Calculated properties

crystal & space group & case & functional & remark & result \\
\hline
Cs3InAs2 & Pbca & temperature: 300 & Boltzmann equation in r2SCAN+rVV10 & - & mean lattice thermal conductivity at 300 K by the Boltzmann equation in r2SCAN 0.24 W/(m K); lattice thermal conductivity in its worst direction at 300 K by the Boltzmann equation in r2SCAN 0.22 W/(m K); ratio of the best direction's lattice thermal conductivity to the worst's at 300 K by the Boltzmann equation in r2SCAN 1.14; mean width of the phonons, as a share of their frequency, in r2SCAN with dispersion forces at 300 K 6.6 % \\
monoclinic Cs3VO4 & P2_1/m, monoclinic & - & r²SCAN & - & formation energy -2.35 eV per atom \\
tetragonal Y5Ru2Bi & I4/mcm, tetragonal & (001) facet, alt. termination & r2SCAN+rVV10 & - & surface energy 0.81 J/m² \\
rhombohedral Ti2AlC & R-3m, rhombohedral & spin-orbit: if heavy & r²SCAN & - & resistivity at 300 K of a square wire 8 nm wide in r2SCAN, with any correction for spin-orbit coupling 19.4 μΩ cm \\
Ga4SbSi3P3N12 & P-43n & - & HSE & - & computed least direct gap 5.26 eV \\
NbV2Se6 & P-31m & - & r2SCAN+rVV10 & the magnetic order is undecided & magnetic moment 0.34 μB per atom \\
GdAu3O6 & P-3 & - & PBE0 & - & computed least direct gap 4.28 eV; computed band gap with spin-orbit coupling 4.02 eV; density 10.30 g/cm³; energy above competing phases -17 meV/atom \\
layered perovskite Nd2Ti2O7 & - & - & HSE & 4f levels left out & computed band gap 4.55 eV \\
cubic Ti3AuN & Pm-3m, cubic & - & GGA-PBEsol & - & shear modulus 76 GPa; Young's modulus 202 GPa \\
orthorhombic Cs2Cd3Te4 & Ibam, orthorhombic & temperature: 300 & Boltzmann equation in PET-MAD, on a structure that the potential relaxed and DFT didn't & - & share of the lattice thermal conductivity that is tunnelling between modes at 300 K by the Boltzmann equation in a learned potential 22.92 %; share of the heat-carrying phonons' scattering that is by four-phonon collisions at 300 K by the Boltzmann equation in a learned potential 20.0 %; free path beyond which half of the heat is carried at 300 K by the Boltzmann equation in a learned potential 9.4 nm; lattice thermal conductivity along a at 300 K by the Boltzmann equation in a learned potential 0.45 W/(m K); lattice thermal conductivity along b at 300 K by the Boltzmann equation in a learned potential 0.46 W/(m K); lattice thermal conductivity along c at 300 K by the Boltzmann equation in a learned potential 0.33 W/(m K) \\
orthorhombic PtSn3O8 & Cmmm, orthorhombic & - & HSE & - & computed least direct gap 2.88 eV; computed band gap with spin-orbit coupling 2.95 eV; density 8.04 g/cm³; energy above competing phases 6 meV/atom \\
orthorhombic PbSn7O16 & Fmmm, orthorhombic & wavelength: 355, thickness: 2000, diameter: 50, bias: 3, gap: HSE06, bands: semilocal, shift: 0.2 & HSE06, with r2SCAN's spin-orbit correction and a shift set by hand & with an input set by hand & computed band gap in the photodiode 2.63 eV \\